Task: estimate the harmonic transition-state theory on optB88-vdW//rev-vdW-DF2 result for the decomposition of surface-bound CH<sub>3</sub>N(CH<sub>3</sub>)CH<sub>2</sub>CHN(CH<sub>3</sub>)CH<sub>3</sub> to surface-bound CH<sub>3</sub>N(CH<sub>3</sub>)CH<sub>2</sub>CH and N(CH<sub>3</sub>)<sub>2</sub> on silicon-terminated CoSi<sub>2</sub>(111) (remark: the same calculation in rev-vdW-DF2 missed its lab check on barriers).
Answer: 200 °C forward rate constant, log10(k/s⁻¹) 8.4, 300 °C forward rate constant, log10(k/s⁻¹) 9.3, 400 °C forward rate constant, log10(k/s⁻¹) 10.0 and log10(k<sub>rev</sub>/s⁻¹) at 300 °C, per site at unit coverages -0.2

Q: What does r2SCAN+rVV10//rev-vdW-DF2 give for loss of one F atom from adsorbed SiFI to the surface, forming SiI* and F*, on Si-terminated WSi<sub>2</sub>(112) in the tetragonal phase (remark: the same calculation in rev-vdW-DF2 missed its lab check)?
A: The intrinsic activation energy of the surface step, from the adsorbed reactant is 0.83 eV.

Q: What does ωB97X-D3(BJ) give for gaseous LaCl3(OH2)⁺ (doublet, cation of: aquatrichlorolanthanum)?
A: The net Hirshfeld charge on the La atom is 1.03 e, the minimum Hirshfeld charge on a single Cl atom is -0.24 e, the highest net charge on an individual chlorine atom from Hirshfeld population analysis is -0.04 e, the Hirshfeld charge on the aqua ligand is 0.28 e, the Hirshfeld spin population on the La atom is 0.01 and the min. Hirshfeld spin on one Cl atom is 0.00.

Task: estimate the HSE06 on r2SCAN geometries result for an O atom (bonded to 3 In; to 3 In and 1 Ga without the defect; 3.22 Å from the defect) at interstitial H (charge -1; as a hydroxyl; nearest metals Ga at 2.5 Å, In at 2.6 Å, Ga at 2.7 Å, In at 2.7 Å and In at 3.5 Å) in amorphous In-Ga-O with In:Ga = 1:2 (remark: such values missed their lab check; a learned potential made the glass; metals trap two of the electrons, and in HSE06 such forms are almost never as stable as charge +1; includes a lasting rearrangement of the glass).
Answer: C_Q(¹⁷O) 3.56 MHz

Task: estimate the harmonic transition-state theory on r2SCAN+rVV10//rev-vdW-DF2 result for RuCl2(CO)2(ads) → RuCl2(CO)(ads) + CO(ads) on O-covered Ru(0001), initial O coverage 9.8 atoms nm⁻² (surface cell area 1.02 nm²) (remark: the same calculation in rev-vdW-DF2 missed its lab check on clean surfaces' barriers; the barrier may be too high, as the path starts above the reactants' lowest state).
Answer: 200 °C forward rate constant, log10(k/s⁻¹) 1.9, 300 °C forward rate constant, log10(k/s⁻¹) 3.8 and 400 °C forward rate constant, log10(k/s⁻¹) 5.2

Task: estimate the r2SCAN+rVV10 result for AlN (wurtzite), Sc content 41.7% of all cation sites, adjacent basal planes filled in turn by Sc (Al<sub>28</sub>Sc<sub>20</sub>N<sub>48</sub> supercell, zero stress).
Answer: basal-plane static dielectric constant at fixed strain 10.05 and κ<sub>33</sub> (static, fixed strain) 11.42

Q: What does harmonic transition-state theory on rev-vdW-DF2 give for CH<sub>3</sub>Cl* dissociation to CH<sub>3</sub>* + Cl* at the (110) surface of molybdenum (remark: this method missed its lab check on barriers)?
A: The 200 °C forward rate constant, log10(k/s⁻¹) is 11.1, the 300 °C forward rate constant, log10(k/s⁻¹) is 11.5, the 400 °C forward rate constant, log10(k/s⁻¹) is 11.8, the log10(k<sub>rev</sub>/s⁻¹) at 300 °C, per site at unit coverages is -10.1 and the log10 of the reactive uptake coefficient per gas-surface collision at T = 300 °C is 0.0.

Task: estimate the r2SCAN+rVV10 result for monoclinic ZrO<sub>2</sub>, space group P21/c, with Ce substituted on 6.25% of the cation sublattice (Zr<sub>30</sub>Ce<sub>2</sub>O<sub>64</sub> SQS supercell, one configuration, matched to the polar phase's (001) plane at +3% biaxial strain, own lowest-energy orientation) (remark: not checked against measurements).
Answer: calculated bandgap (counting any defect levels) 2.5 eV

Q: What does HSE06-D3(BJ)//r2SCAN+rVV10 give for the reaction Mo(CO)6 → Mo(CO)5* + CO at a full inhibitor layer of butylphosphonic acid (bound by BuPO3H2 + OH* → PC4H10O3* + H2O; 5.4 per nm²), less one molecule per cell, on amorphous Al2O3 with 7.2 OH per nm² (1.11 nm² cell) (remark: not checked against measurements; from a constrained structure, not a true saddle; one patch of a glass that a learned potential made; the reference layer relaxed to a lower form; the slab has a lower form)?
A: The apparent activation energy relative to the separated reactants is 4.74 eV and the activation barrier relative to the adsorbed state is 5.36 eV.

Task: estimate the optB88-vdW//r2SCAN+rVV10 result for RuO4 adsorbed on a full inhibitor layer of benzotriazole (bound by benzotriazole + NH2* → C6H4N3* + NH3; 3.4 per nm²), less one molecule per cell, on amorphous Si3N4 with 4.3 NH2 and 4.3 NH per nm² (1.16 nm² cell) (remark: not checked against measurements; one patch of a glass that a learned potential made; the slab has a lower form).
Answer: E<sub>ads</sub> of the molecule (negative = bound) -0.81 eV

Task: estimate the PBE0-D3(BJ)//ωB97X-D3(BJ) result for gaseous W(OH)2 (name: dihydroxotungsten) (remark: not checked against measurements).
Answer: vertical electron detachment energy of the anion 1.10 eV

Task: estimate the ωB97M-V//ωB97X-D3(BJ) result for anion fragmentation (WCl<sub>4</sub>(OH)⁻ → WCl<sub>4</sub> + OH⁻, gas phase) (remark: not checked against measurements).
Answer: dissociation energy D_0 5.03 eV

Q: What does r2SCAN+rVV10 give for HfCl4 adsorbed on a full inhibitor layer of pyrrole (bound by pyrrole → C4H4N* + ½ H2; 4.0 per nm²) on bare Cu(111) (1.48 nm² cell) (remark: not checked against measurements; the inhibitors move aside, over an unknown barrier)?
A: The E<sub>ads</sub> of the molecule (negative = bound) is -1.21 eV.

Q: What does HSE06 on r2SCAN geometries give for an O atom (bonded to 3 Ga at 1.80 to 1.88 Å) in amorphous Ga-Zn-O with Ga:Zn = 1:1 (quenched sample no. 2, free of defects) (remark: such values missed their lab check; a learned potential made the glass)?
A: The C_Q(¹⁷O) is 4.76 MHz.

Task: estimate the r2SCAN result for a Ga atom (bonded to 4 O; 3.45 Å from the defect) at interstitial H (charge -1; as a hydroxyl; nearest metals Zn at 2.4 Å, Zn at 2.4 Å, In at 2.5 Å, Ga at 2.6 Å and In at 2.6 Å) in melt-quenched amorphous InGaZnO<sub>4</sub> (quench rate 270 K/ps) (remark: not checked against measurements; a learned potential made the glass; metals trap two of the electrons, and in HSE06 such forms are almost never as stable as charge +1; without the cell's charged background, about 0.2 eV higher per unit of positive charge; with the core hole its sign may differ).
Answer: initial-state Ga 1s binding energy relative to the average for gallium in the defect-free film -0.46 eV and initial-state contribution to the Ga 1s binding energy shift, referenced to the same atom with no defect present -0.25 eV

Q: What does r2SCAN+rVV10 give for Cu4 cluster adsorbed on clean TaC(100) (no reaction with the surface) (remark: this method missed its lab check)?
A: The energy of the heaped or upright form less the flat-lying form is 0.68 eV.

Q: What does r2SCAN on r2SCAN+rVV10 geometries give for a surface O atom (bonded to 3 La, and to Hf of the adsorbate; 0.5 Å above the adsorbate-free surface's top heavy atom) beside the adsorbed product of the step HfCl4 → HfCl3* + Cl* on bare hexagonal La2O3(0001) (coverage 0.83 per nm²) (remark: the product may have lower forms)?
A: The Bader effective charge of oxygen in the ground state is -1.34 e.

Q: What does optB88-vdW//rev-vdW-DF2 give for Pt3Si (C2/m)?
A: The E<sub>f</sub> is -0.5 eV/atom.
As measured, Pt3Si (phase not stated) has a formation enthalpy of -211 kJ/mol (298 K).

Q: What does a collision-limit estimate on PBE0-D3(BJ) give for the gas-phase reaction AuMe3(PMe3) → AuMe3 + PMe3 (remark: not checked against measurements)?
A: The log10 of an upper bound on the high-pressure rate constant in s⁻¹ at 200 °C is -1.0, the log10 of an upper bound on the high-pressure rate constant in s⁻¹ at 300 °C is 2.5 and the log10 of an upper bound on the high-pressure rate constant in s⁻¹ at 400 °C is 4.9.

Q: What does r2SCAN+rVV10 give for thiophene adsorbed on bare θ-TaN(0001), ending in Ta (adsorbed without dissociation, 1.12/nm²) (remark: this method missed its lab check; the surface is metastable, as it has a lower form; at best metastable, as a reacted form is lower in r2SCAN+rVV10)?
A: The E<sub>slab</sub>+ads − E<sub>slab</sub> − E<sub>ads</sub>,free is -4.12 eV.

Q: What does PBEsol give for a rutile cell of 8 TiO<sub>2</sub> formula units with 2 Ti replaced with Al and 1 O atom removed (min-energy config. found, (101) film, 50% of full strain to RuO<sub>2</sub> lattice, SG P1, ideal rutile axes) (remark: the same calculation in r2SCAN+rVV10 missed its lab check; r2SCAN+rVV10 missed a lab check of how strain shifts anatase's soft mode; undoped rutile TiO2 comes out much too soft)?
A: The soft-mode frequency ω<sub>s</sub> in the a direction is 265 cm^-1, the soft-mode frequency along the b axis is 265 cm^-1, the frequency of the soft mode polarized along c is 128 cm^-1, the soft-mode fraction of the ionic dielectric constant along a is 0.18, the relative weight of the soft mode in the phonon part of the permittivity (E ∥ b) is 0.15 and the soft-mode fraction of the ionic dielectric tensor component ε<sub>ion</sub>,cc is 0.36.

Task: estimate the r2SCAN+rVV10 result for the reaction Zn(CH3CN)2* + 2 Cl* → Zn vacancy + ZnCl2(CH3CN)2(g) at a top Zn atom (originally bonded to 4 Cl) on ZnCl<sub>2</sub>(100) (δ polymorph) (in-plane supercell area: 1.82 nm2) (remark: not checked against measurements; a state may be metastable).
Answer: E<sub>des</sub> of the etch product 2.27 eV

Task: estimate the HISS result for Co substituting for Si (Co<sub>Si</sub>) in zincblende SiGe (F-43m) (chemically ordered alloy, total spin moment of 2 μ_B in the -1 charge state and 3 μ_B in the -2 charge state) (remark: such values missed their lab check).
Answer: reorganization energy in charge state -1, from the optimized geometry of charge state -2 0.11 eV, Huang–Rhys factor S for relaxation in charge state -1 from the geometry of charge state -2 5.7, effective vibrational energy ħΩ of the charge -1 state along the -1/-2 configuration coordinate 20 meV, reorganization energy in charge state -2, from the optimized geometry of charge state -1 0.13 eV, Huang–Rhys factor S for relaxation in charge state -2 from the geometry of charge state -1 6.1 and effective vibrational energy ħΩ of the charge -2 state along the -1/-2 configuration coordinate 21 meV

Q: What does PBEsol give for SrTiO<sub>3</sub> (perovskite) ((001) film at +2% biaxial strain, space group Ima2, pseudocubic axes a ≤ b, single domain at 0 K and fixed strain) (remark: the same calculation in r2SCAN+rVV10 missed its lab check; the cell is polar, so this may be a frozen ferroelectric's response; omits the quantum motion that keeps real SrTiO3 non-polar)?
A: The average static dielectric constant is 77.9, the static out-of-plane permittivity is 106, the static dielectric tensor component ε<sub>aa</sub> is 63.5, the static permittivity in the b direction is 64.6 and the static dielectric constant along c is 106.